Simulation summary

Task: estimate the RPBE+D3 result for In2GaAlO6 [P-6m2].
Answer: formation energy per atom -1.93 eV per atom

Q: What does DFT (PBE) give for ClNZr2 [P-6m2, No. 187]?
A: The formation energy per atom is -1.09 eV per atom.

Task: estimate the rev-vdW-DF2 result for C2Pb3Si [P3m1, No. 156].
Answer: formation energy per atom 0.79 eV per atom

Q: What does DFT (PBEsol) give for HfNi4Sc [F-43m, No. 216]?
A: The formation energy per atom is -0.52 eV per atom.

Q: What does DFT (PBE) give for AgBa2IO6 [Fm-3m, No. 225]?
A: The formation energy per atom is -1.39 eV per atom.

Task: estimate the PBE+U result for Cu3F12Mn2Zn [Cmmm, No. 65].
Answer: formation energy per atom -2.32 eV per atom

Q: What does DFT (r2SCAN) give for ordered InSe0.5S0.5 [P3m1, No. 156] (remark: doubtful: it includes the strain energy of another functional's geometry)?
A: The formation energy per atom is -0.68 eV per atom.

Task: estimate the MACE-MPA-0 (machine-learned potential) result for Zr2AlN3 [I4/mmm].
Answer: formation energy per atom -1.39 eV per atom